DFT results

Formula; System; Functional; Remark; Result
hydroxylated α-Al2O3(0001) surface with 15.3 bridging OH groups per nm²; band of the antisymmetric deformation of CH3 bonded to Si (6 modes per cell) at the reacting site before the step O-SiMe3* + ZnEt2 → O-ZnEt* + SiMe3Et (earlier: SiMe3(NMe2) binds at O-H and loses NMe2 as HNMe2), 1.4 nm² per periodic cell; rev-vdW-DF2; such values missed their lab check in r2SCAN+rVV10; intensity-weighted band center in the harmonic approximation 1443 cm-1
low-cristobalite SiO2(101) (single-silanol coverage: 4.9 nm⁻²); "band of the bend of OH bonded to Si (mixed with the Si-O stretch of OH bonded to Si; motion of the slab's own bonds; the 2nd highest in wavenumber of 3 such; one mode per cell) at the reacting site before the step Hf-O-H* + HfCl4 → Hf-O-HfCl3* + HCl (earlier: HfCl4 binds at O-H and loses Cl as HCl, then H2O replaces the grafted group's Cl with OH, releasing HCl (three times)), 1.6 nm² per periodic cell"; GGA-PBEsol; "not checked against measurements; rough, from few k-points"; in-plane infrared intensity Ix + Iy per cell 88 km/mol